First-principles data

compound; symmetry; case; functional; remark; result
Ca2SCl2; R-3m; free-standing 2D crystal, 1 layer; sX-LDA; -; calculated band gap Eg 4.46 eV
CrMn2Al(110) slab; P4/mmm; 8.0 Å film; PBEsol; doubtful; vacuum work function 4.91 eV
RuRhCoAl(11-20) slab; P3m1; 4.1 Å film; HSE06; -; "electronic DOS in a window of about ±0.2 eV centered on the Fermi energy 0.273 states/eV per atom; spin polarization near EF 45.25 %; maximum site-projected spin moment 2.329 μB"
Na2AuCoO4; Amm2; -; HISS; not the ground state; net spin moment 0.25 Bohr magnetons per atom